crystal; symmetry; functional; calculated band gap [eV]
Hf₂TiAu; P4/mmm, No. 123; r2SCAN meta-GGA; 0.00
CaSiO3; P21/c; HSE06 hybrid DFT; 6.74
Ag₂PbMgCl₆; R3, No. 146; HSE06 hybrid DFT; 4.41
Li₆WO₆; R-3, No. 148; HSE06 hybrid DFT; 4.96
PdCu₂Au₉; P4/mmm, No. 123; r2SCAN meta-GGA; 0.00
CaAg₂HgCl₆; R3, No. 146; HSE06 hybrid DFT; 2.89
Mg2PdAu6; C2/m; HSE06 hybrid DFT; 0.00
Zr₉Mo₄Si; P6₃/mmc, No. 194; r2SCAN meta-GGA; 0.00
BaCaMgIn; F-43m, No. 216; r2SCAN meta-GGA; 0.00
In₄SnS₇; Pmn2₁, No. 31; r²SCAN+rVV10; 2.36
PbAl₂Ti₂O₈; P-3, No. 147; HSE06 hybrid DFT; 5.65
TlPuGeO₅; P-1, No. 2; HSE06 hybrid DFT; 1.79
C₁₁H₁₄O₅; P2₁, No. 4; HSE06 hybrid DFT; 4.67
Rb₂In₂Sb₂O; C2/m, No. 12; HSE06 hybrid DFT; 1.16
C₆H₂₄Cl₆N₃Sb; P-1, No. 2; HSE06 hybrid DFT; 4.60
RhPd₂PtGa₂; Pmc2₁, No. 26; r2SCAN meta-GGA; 0.00
V₃Se₂S₄; P3m1, No. 156; HSE06 hybrid DFT; 0.00
CuSnH₂F₈; P-1, No. 2; HSE06 hybrid DFT; 5.12
PbSO3; P21/m; HSE06 hybrid DFT; 4.44
CuMnPdO₄; Imma, No. 74; HSE06 hybrid DFT; 0.73
RbLiTlF₅; C2/c, No. 15; HSE06 hybrid DFT; 5.20
cubic Rb₃Bi; -; HSE06 hybrid DFT; 0.64
AgZn₂Al₃; Cmc2₁, No. 36; r2SCAN meta-GGA; 0.00
POCl₃; Pnma, No. 62; HSE06 hybrid DFT; 6.17
In₂SnBi₂; C2/m, No. 12; HSE06 hybrid DFT; 0.00
La₂NiSe; Cmcm, No. 63; r²SCAN+rVV10; 0.00
Cs₃TeO₄Cl; P-43m, No. 215; HSE06 hybrid DFT; 4.91
CaFeGaO4; Cmcm; HSE06 hybrid DFT; 4.14
Ba₂YMn₂F₁₁; P3₂, No. 145; HSE06 hybrid DFT; 5.27
NiP₃O₉; Pbcm, No. 57; HSE06 hybrid DFT; 2.47
Mn₅As; C2/m, No. 12; r2SCAN meta-GGA; 0.00
PdRe₂O₈; P-3, No. 147; r²SCAN+rVV10; 1.45